Computed values

Q: What does r2SCAN+rVV10 give for the band of the torsion of OH bonded to Ge (the higher in wavenumber of 2 such; one mode per cell) at the reacting site after the step O-H* + Hf(NEtMe)4 → O-Hf(NEtMe)3* + HNEtMe on 2×1-reconstructed (100) face of germanium with each row consisting of identically oriented OH–Ge–Ge–H dimers (1.3 nm² per periodic cell) (remark: the product may have lower forms)?
A: The vibrational frequency in the harmonic approximation is 763 cm⁻¹ and the harmonic frequency with H replaced by D is 549 cm⁻¹.

Task: estimate the HSE06 at r2SCAN's lattice result for the S_O-O_i associate in alpha-quartz silica (P3221) (charge 0, C1 symmetry, local vibrational mode: the only one, mainly a stretch of Si-O, in a phonon gap) (remark: its lab check passed, but had no case like this).
Answer: vibrational frequency in the harmonic approximation 978 cm⁻¹